Simulation summary

Formula & Case & Method & Remark & Result \\
\hline
amorphous oxide of Ga and Zn in the atomic ratio 2:1 & Ga atom (with a share of the trapped electrons; neighbours O at 1.85, 1.85 and 1.89 Å; nearest metal Ga at 2.38 Å; 4.75 Å from the defect) at interstitial H (charge -1; as a hydroxyl; nearest metals Ga at 2.4 Å, Zn at 2.5 Å, Ga at 2.7 Å, Zn at 2.8 Å and Ga at 2.9 Å) & LAK on r2SCAN geometries & such values missed their lab check; a learned potential made the glass; metals trap two of the electrons; includes a lasting rearrangement of the glass & C_Q (e²qQ/h) of ⁷¹Ga 16.8 MHz; electric-field-gradient (EFG) asymmetry η 0.62 \\
a-In–Ga–Zn–O with cation ratio In:Ga:Zn = 1:1:2 & Ga atom (neighbours O at 1.79, 1.85, 1.86 and 1.90 Å; nearest metal In at 2.99 Å; 2.53 Å from the defect) at interstitial H (charge +1; as a hydroxyl; nearest metals Ga at 2.5 Å, In at 2.7 Å, Zn at 2.7 Å, Zn at 2.7 Å and Zn at 2.9 Å) & r²SCAN & not checked against measurements; a learned potential made the glass; without the cell's charged background, about 0.2 eV higher per unit of positive charge; with the core hole its sign may differ & initial-state Ga 1s binding energy relative to the average for gallium in the defect-free film 0.41 eV; initial-state Ga 1s core-level binding energy shift relative to the same atom in the defect-free structure 0.41 eV \\
reaction AlH3(N(CH3)3)* → AlH3* + N(CH3)3* on Al/Rh-terminated RhAl(110) precovered with 3.0 CH2CHCH2 per nm² & 1.01 nm² cell & harmonic transition-state theory on r2SCAN+rVV10//rev-vdW-DF2 & the same calculation in rev-vdW-DF2 missed its lab check on clean surfaces' barriers; only an estimate, as no saddle converged; may be too fast, as any rise to the separated fragments isn't counted & decadic logarithm of the forward rate coefficient in s⁻¹ at 200 °C 5.5; decadic logarithm of the forward rate coefficient in s⁻¹ at 300 °C 7.0; decadic logarithm of the forward rate coefficient in s⁻¹ at 400 °C 8.0; common logarithm of the reaction probability per surface collision from the gas phase at 300 °C, layer blocking not included 0.0 \\
Si(100)-(2×1), with one F on each dimer atom & O atom (in CH2O2; bonded to C, and to Si of the surface) of reacted HCOOH (inserted into a surface Si-Si bond), coverage 0.85 per nm² & PBEsol ΔSCF on r2SCAN+rVV10 geometries & other products may be lower & O 1s binding energy (referenced to the vacuum level of the adsorbate-free surface, calibrated to one measured line) 538.21 eV \\
Al-P co-doped m-HfO2 (P21/c), 3.12 cat% Al and 3.12 cat% P & stress-free, one quasi-random Hf30AlPO64 cell & r²SCAN & not checked against measurements & pseudocubic short-axis length 5.117 Å; middle pseudocubic lattice parameter 5.124 Å; max(apc, bpc, cpc) 5.328 Å \\
quartz-type GeO2 & N on the O site complexed with a H interstitial, charge +1, C1 symmetry, local vibrational mode: the 2nd highest of 3, a bend or wag of H across its bond to N & HSE06 at r2SCAN's lattice & - & vibrational frequency in the harmonic approximation 1174 cm-1 \\
gas-phase HfCl3 elimination from HfCl3(NiPr2)⁺ yielding rearranged NiPr2⁺ & - & ωB97M-V//ωB97X-D3(BJ) & not checked against measurements & E_diss at 0 K 0.69 eV \\
uncovered (10-10) surface of hexagonal wurtzite-type ZnO & ordered monolayer of the carboxylic acid C11H5F17O2 (R-COOH → RCOO* + H*, R = 1H,1H,2H,2H-perfluorodecyl, H* on a surface anion) & r2SCAN+rVV10 on rev-vdW-DF2 geometries & this kind of calculation missed its lab check & grafting density σ with minimum energy per molecule (σ = 1.99, 2.39 or 2.98) 2.39 molecules/nm² \\